DFT results

Pd2Al (Pnma) by r2SCAN meta-GGA → mean density of states in a window of roughly ±0.4 eV centred on E_F 0.341 states/eV per atom
L12 TiPt3 (Pm-3m), Pb substituting for Pt, 1 in 24 by HSE03 → mean density of states in a window of roughly ±0.4 eV centred on E_F 0.698 states/eV per atom
Ta3WSe8, neutral Se vacancy (site 3 of 4) in a sheet, 36-atom cell by MS-PBEl → mean density of states in a window of roughly ±0.4 eV centred on E_F 0.449 states/eV per atom
W4Te3S5 (Pm) by HSE06+D3(BJ) → mean density of states in a window of roughly ±0.4 eV centred on E_F 0.144 states/eV per atom, ΔE_mix vs. Pmn21 WTe2 and Pmn21 WS2 -20.58 meV/atom